DFT results

According to r2SCAN+rVV10//rev-vdW-DF2, surface-bound P2 on silicon-terminated Mo3Si(110) (remark: the same calculation in rev-vdW-DF2 missed its lab check; a bond is so stretched that an adsorbate may be little more than its pieces) has a formation energy relative to PH3(g) and H2(g) of -2.29 eV. According to HSE06 (relaxed in HSE06), a water impurity in amorphous Ga2O3 (one extra H2O, in molecular form or as two OH groups) (at a site beside a void where it rests at charge 0 as two hydroxyls, with O bonded to Ga at 1.89 Å, Ga at 1.92 Å, and O bonded to Ga at 1.93 Å, Ga at 2.14 Å, Fermi level at the conduction band minimum, against water vapour) (remark: a learned potential made the glass; not checked against measurements, and a related check on crystals missed; without dispersion; one site in one model) has an E_form, charge state 0 of -1.44 eV. At the DD-PBE0 level, N_O in amorphous In-Ga-Zn-O (In:Ga:Zn = 1:2:1) (at an O site originally bonded to Ga at 1.86 Å, In at 2.06 Å, In at 2.16 Å, Fermi level at the conduction band minimum, against ½N2 and ½O2) (remark: a learned potential made the glass; not checked against measurements, and a related check on crystals missed; one site in one model; may include the glass's own relaxation) shows an E_form, charge state +1 of 6.23 eV and an E_form, charge state -1 of 3.53 eV. According to r2SCAN+rVV10//rev-vdW-DF2, Nb(cyclo[CCHCHCHCH])(CO)4 adsorbed on Si-terminated NbSi2(10-12) (remark: the same calculation in rev-vdW-DF2 missed its lab check; the surface itself rearranges; some starts fell apart, so it may be short-lived) has an E_form using solid Nb and CH4, H2O and H2 gases as references of 13.20 eV. At the r²SCAN level, interstitial O in amorphous In-Ga-Zn-O with an In:Ga:Zn atomic ratio of 1:3:6 (at a site where it rests at charge 0 as a peroxide ion, with O bonded to Ga at 1.92 Å, Zn at 2.23 Å, and O bonded to Ga at 1.92 Å, Ga at 1.94 Å, Fermi level at the conduction band minimum, against ½O2) (remark: a learned potential made the glass; not checked against measurements, and a related check on crystals missed; one site in one model) shows an E_form, charge state 0 of 1.00 eV and an E_form, charge state -2 of -1.19 eV. At the optB88-vdW//rev-vdW-DF2 level, the Al(N(CH3)2)3I surface species on the Al-terminated (110) facet of Al3Ta (remark: the same calculation in rev-vdW-DF2 missed its lab check) shows a formation energy (reference states: Al(s), CH4(g), NH3(g), HI(g), H2(g)) of 0.34 eV. At the r2SCAN+rVV10//rev-vdW-DF2 level, C2H5 adsorbed on C49 TiSi2(021) with Si termination (a < c < b setting) (remark: the same calculation in rev-vdW-DF2 missed its lab check) shows a formation energy relative to CH4(g) and H2(g) of 0.41 eV. At the RPBE//rev-vdW-DF2 level, Mo(NH)(PF3)3 adsorbed on the Mo/N-terminated (001) surface of β-Mo2N (remark: the same calculation in rev-vdW-DF2 missed its lab check; some starts fell apart, so it may be short-lived) shows a formation energy (reference states: Mo(s), HF(g), PH3(g), NH3(g), H2(g)) of -4.47 eV. According to HSE06 (relaxed in HSE06), amorphous InGaZnO4 (quenching rate = 3 K/ps) with one O atom replaced by F (at an O site originally bonded to Zn at 2.02 Å, In at 2.07 Å, Zn at 2.10 Å, In at 2.12 Å, Fermi level at the conduction band minimum, against ½F2 and ½O2) (remark: a learned potential made the glass; not checked against measurements; one site in one model) has an E_form, charge state +1 of -0.91 eV. At the rev-vdW-DF2 level, CHCHCHCHCCCHCH/IrSi(011), Si-terminated, axes b < a < c (remark: this method missed its lab check) shows a formation energy relative to CH4(g) and H2(g) of 9.21 eV. At the optB88-vdW//rev-vdW-DF2 level, CH3CNCH3 adsorbed on the Ru (10-11) facet (remark: the same calculation in rev-vdW-DF2 missed its lab check) shows a formation energy relative to CH4(g), NH3(g) and H2(g) of 1.21 eV. At the rev-vdW-DF2 level, Al(N(CH3)2)(C2H5) adsorbed on Al-terminated Al3Ti(110) (remark: this method missed its lab check) shows an E_form using solid Al and CH4, NH3 and H2 gases as references of 1.24 eV. According to optB88-vdW//rev-vdW-DF2, CCHCHC adsorbed on Ir(111) precovered with 5.8 O per nm² (1.03 nm² cell) (remark: the same calculation in rev-vdW-DF2 missed its lab check on clean surfaces) has a formation energy relative to CH4(g) and H2(g) of 5.06 eV and a change in adsorbate binding energy from the clean surface (positive = weakened, negative = strengthened) of 1.07 eV. At the r²SCAN level, oxygen vacancy near the a-Al2O3/a-SiO2 interface (4.1 Å into the amorphous Al2O3 from interface 2, at a site bonded to 3 Al, Fermi level at the VBM of amorphous Al2O3, against O2 molecules) (remark: one site in one model; includes a wider rearrangement of the stack; the carrier is trapped on other atoms nearby; not checked against measurements) shows an E_form(q = +1) of 3.15 eV. According to DD-PBE0, F on O's site in amorphous In-Ga-Zn oxide (In:Ga:Zn = 2:1:2) (at an O site originally bonded to Zn at 2.00 Å, Zn at 2.10 Å, In at 2.15 Å, In at 2.18 Å, Fermi level at the conduction band minimum, against ½F2 and ½O2) (remark: a learned potential made the glass; not checked against measurements; one site in one model) has an E_form, charge state +1 of -0.82 eV. At the rev-vdW-DF2 level, CCHCH2CCCHCHC adsorbed on the Rh (211) facet (remark: this method missed its lab check) shows a formation energy relative to CH4(g) and H2(g) of 7.22 eV.